DFT results

Compound; Symmetry; Case; Functional; Formation energy from the elements [eV/atom]; experiment
Cu2ZrO3; P21/c; -; r2SCAN; -2.05; -
BaGe2NbN5; R3m; -; r2SCAN; -0.68; -
Ta2O3; P4/m; -; r2SCAN+rVV10; -2.57; -
BaSr3Pt5; Amm2; -; r2SCAN; -0.88; -
YCrNbO6; Pc; -; r2SCAN+U; -3.02; -
Li2FeO3; C2/m; -; r2SCAN+U; -1.84; -
Mn4Fe6O15; C2/c; -; HSE06; -1.78; -
NiSc3O6; P-1; -; r2SCAN+U; -3.17; -
Mn4Fe2GaGe; Amm2; -; r2SCAN; -0.10; -
AgPdNbO4; Imm2; -; r2SCAN; -1.56; -
BiCoGeO5; P21/c; -; r2SCAN+U+rVV10; -1.46; -
MoNi2ZnP3; Pm; -; r2SCAN+rVV10; -0.47; -
ScInHfS5; R3m; -; r2SCAN+rVV10; -1.56; -
Mn2Fe2AlB4; Immm; -; r2SCAN; -0.32; -
ScSbS3; R3c; -; r2SCAN+rVV10; -1.20; -
NiAl3O6; P1; -; r2SCAN+U; -2.75; -
FeVO4; Cc; -; r2SCAN+U; -2.02; FeVO4 (P-1): formation enthalpy -277.72 kcal/mol, or -2.0072 eV/atom (298 K)
Ni3AgAs3; P3m1; -; r2SCAN+rVV10; -0.11; -
MgIn2SiN4; P21/c; -; r2SCAN; -0.68; -
CuHfVO5; C2/m; -; r2SCAN; -2.56; -
Al3C; P21/c; -; r2SCAN; -0.07; -
YPdGe; Imm2; -; r2SCAN; -1.03; -
Fe11O16; Imma; -; r2SCAN+U; -1.63; -
NbOF; P-1; spin-unpolarized; r2SCAN; -2.77; -